RbVOCl4 (C2) by DFT-r2SCAN => Debye temperature from elastic constants 167.9 K
BaSrZn2SiAl (P3m1) by DFT-PBEsol => Debye temperature from elastic constants 248.6 K
Ge3C (P-4m2) by optPBE-vdW => Debye temperature from elastic constants 429.6 K
ordered Sc0.5Ga0.25Al0.25N (P3m1) by DFT-PBEsol => Debye temperature from elastic constants 569.6 K